First-principles data

The recoil ejection of Al from the surface of initially bare Al(111), then modified (added O: 4.8 per nm²) (kick along the outward normal to the Al atom, which has 8 Al-Al and 2 Al-O bonds to the surface and lies 0.70 Å below the highest atom, 0.83 nm² cell at 0 K) was studied in r2SCAN meta-GGA, where its mean Al-Al bond length between it and the surface before the kick equals 2.87 angstrom, its average Al-O bond length to the surface before the kick equals 1.83 angstrom, its initial Bader charge of the Al recoil atom equals 1.34 e, its mean Bader charge on the bonded Al neighbors before the kick equals 0.36 e and its mean Bader charge on the bonded O neighbors before the kick equals -1.75 e.